DFT results

transition-state theory on r2SCAN+rVV10 predicts that the reaction Hf(NO3)4 → HfN4O12* (with its ring open) at a full inhibitor layer of acetic acid (bound by AcOH → C2H3O2* + ½ H2; 7.4 per nm²), less one molecule per cell, on bare W(110) (1.48 nm² cell, gas at 10 Pa) (remark: not checked against measurements; a higher saddle may lie on the way; an unconfirmed saddle; the adsorbed precursor is ionized, so this holds only at about one per cell; the inhibitors move aside, over an unknown barrier; with estimated vibrations) has a log10(r_net / s⁻¹) per site at 150 °C, competing reactions neglected of 4.1, a log10(r_net / s⁻¹) per site at 250 °C, competing reactions neglected of 4.0 and a log10(r_net / s⁻¹) per site at 350 °C, competing reactions neglected of 4.0.
transition-state theory on rev-vdW-DF2//r2SCAN+rVV10 gives the reaction Ru(tmm)(CO)3 → Ru(tmm)(CO)2* + CO (Ru(tmm)(CO)3 = tricarbonyl(trimethylenemethane)ruthenium) at a full inhibitor layer of trichloro(propyl)silane (bound by Si(nPr)Cl3 + H* → SiC3H7Cl2* + HCl; 2.6 per nm²), less one molecule per cell, on amorphous Si3N4 with 4.3 NH2 and 4.3 NH per 100 Å² of surface (cell footprint 1.16 nm², gas pressure set to 10 Pa) (remark: not checked against measurements; an unconfirmed saddle; its edge-sharing tetrahedra may be unusually reactive; one patch of a glass that a learned potential made; the slab has a lower form; with estimated vibrations) a log10(r_net / s⁻¹) per site at 150 °C, competing reactions neglected of -20.0, a log10(r_net / s⁻¹) per site at 250 °C, competing reactions neglected of -16.3 and a log10(r_net / s⁻¹) per site at 350 °C, competing reactions neglected of -13.7.
transition-state theory on rev-vdW-DF2//r2SCAN+rVV10 predicts that the reaction O-H* + Ru(tmm)(CO)3 → O-Ru(CO)3(tmm·H)* (Ru(tmm)(CO)3 = tricarbonyl(trimethylenemethane)ruthenium) on amorphous SiO2 surface bearing 4.1 OH groups per nm² (cell footprint 1.45 nm², gas pressure set to 10 Pa) (remark: this method missed its lab check on sticking probabilities; one patch of a glass that a learned potential made; the product can fall back, so it assumes a further step that takes 1 s; the reference surface relaxed to a lower form; the slab has a lower form) has a log10(r_net / s⁻¹) per site at 150 °C, competing reactions neglected of -4.5, a log10(r_net / s⁻¹) per site at 250 °C, competing reactions neglected of -6.1, a log10(r_net / s⁻¹) per site at 350 °C, competing reactions neglected of -7.4 and a log10(r_net / s⁻¹) per site at 450 °C, competing reactions neglected of -8.4.
transition-state theory on r2SCAN+rVV10 predicts that the reaction TaCl5 → TaCl4* + Cl* on Ru(0001) (clean surface) (cell footprint 1.01 nm², gas pressure set to 10 Pa) (remark: this method missed its lab check on sticking probabilities) has a log10(r_net / s⁻¹) per site at 150 °C, competing reactions neglected of 4.1, a log10(r_net / s⁻¹) per site at 250 °C, competing reactions neglected of 4.1, a log10(r_net / s⁻¹) per site at 350 °C, competing reactions neglected of 4.0 and a log10(r_net / s⁻¹) per site at 450 °C, competing reactions neglected of 4.0.
transition-state theory on r2SCAN+rVV10 predicts that the reaction Hf(NEtMe)4 → HfC12H32N4(H)* (in which the surface's O-H bond parts, with what it took from the surface in brackets; Hf(NEtMe)4 = tetrakis(ethylmethylamido)hafnium) at a full inhibitor layer of (dimethylamino)trimethylsilane (bound by SiMe3(NMe2) + H* → SiC3H9* + C2H7N; 2.5 per nm²) on amorphous HfO2 surface bearing 6.7 OH groups per nm² (cell footprint 1.19 nm², gas pressure set to 10 Pa) (remark: not checked against measurements; a product has no bond to the surface, and might desorb; an unconfirmed saddle; one patch of a glass that a learned potential made; the product can fall back, so it assumes a further step that takes 1 s; with estimated vibrations) has a log10(r_net / s⁻¹) per site at 150 °C, competing reactions neglected of -13.6, a log10(r_net / s⁻¹) per site at 250 °C, competing reactions neglected of -14.9 and a log10(r_net / s⁻¹) per site at 350 °C, competing reactions neglected of -15.8.
transition-state theory on r2SCAN+rVV10 gives the reaction O-H* + Mo(NtBu)2(NMe2)2 → O-Mo(NtBu)2(NMe2)* + HNMe2 (Mo(NtBu)2(NMe2)2 = bis(tert-butylimido)bis(dimethylamido)molybdenum) at a full inhibitor layer of bis(dimethylamino)dimethylsilane (bound by SiMe2(NMe2)2 + H* → SiC4H12N* + C2H7N; 1.8 per nm²) on amorphous Al2O3 with 7.2 OH per nm² (1.11 nm² cell, gas at 10 Pa) (remark: not checked against measurements; an unconfirmed saddle; crowded by its periodic images; one patch of a glass that a learned potential made; the separated products may be too high; the slab has a lower form; with estimated vibrations) a log10(r_net / s⁻¹) per site at 150 °C, competing reactions neglected of -12.7, a log10(r_net / s⁻¹) per site at 250 °C, competing reactions neglected of -11.5 and a log10(r_net / s⁻¹) per site at 350 °C, competing reactions neglected of -10.7.
transition-state theory on r2SCAN+rVV10 gives the reaction [C5H9O2]* + HfCl4 → Cl* + [C5H9O2]HfCl3* at a full inhibitor layer of pivalic acid (bound by tBuCOOH → C5H9O2* + ½ H2; 3.4 per nm²) on Cu(111) (clean surface) (cell footprint 1.48 nm², gas pressure set to 10 Pa) (remark: not checked against measurements; a chelated product may be lower; a product has no bond to the surface, and might desorb; from a constrained structure, not a true saddle; the product can fall back, so it assumes a further step that takes 1 s; the top may be a constrained point on the way into the layer; with estimated vibrations) a log10(r_net / s⁻¹) per site at 150 °C, competing reactions neglected of -3.4, a log10(r_net / s⁻¹) per site at 250 °C, competing reactions neglected of -5.1 and a log10(r_net / s⁻¹) per site at 350 °C, competing reactions neglected of -6.2.
transition-state theory on r2SCAN+rVV10 gives the reaction [C4H9S]* + MoCl5 → Cl* + [C4H9S]MoCl4* at a full inhibitor layer of butanethiol (bound by BuSH → C4H9S* + ½ H2; 5.9 per nm²), less one molecule per cell, on bare Mo(110) (1.54 nm² cell, gas at 10 Pa) (remark: not checked against measurements; from a constrained structure, not a true saddle; other bonds change too; the adsorbed precursor is ionized, so this holds only at about one per cell; the separated products may be too high; the top may be a constrained point on the way into the layer; with estimated vibrations) a log10(r_net / s⁻¹) per site at 250 °C, competing reactions neglected of 4.1, a log10(r_net / s⁻¹) per site at 400 °C, competing reactions neglected of 4.1 and a log10(r_net / s⁻¹) per site at 550 °C, competing reactions neglected of 4.0.